Q: What does HISS give for a substitutional Ga impurity at the Al site paired with an O vacancy in alpha-aluminum oxide (N↑ − N↓ equivalent to 0 μB at q = +2 and 1 μB at q = +1, higher-lying local minimum at q = +1) (remark: one charge is never the lowest (negative U); such barriers missed their lab check, and real ones can be far lower)?
A: The Marcus capture barrier (electron capture at charge +2) is 2.07 eV, the classical capture barrier from the configuration-coordinate curves (hole capture at charge +1) is 1.13 eV and the Marcus capture barrier (hole capture at charge +1) is 1.04 eV.

Task: estimate the DD-r2SCAN result for a substitutional F impurity at the O site paired with a H interstitial in alpha-quartz silica (N↑ − N↓ equivalent to 0 μB at q = +2 and 1 μB at q = +1, higher-lying local minimum at q = +1) (remark: one charge is never the lowest (negative U); the pair isn't bound at some charges; the carrier changes its orbital on the way; one vibration describes it poorly; from an extrapolated curve; such barriers missed their lab check, and real ones can be far lower).
Answer: Marcus capture barrier (electron capture at charge +2) 0.17 eV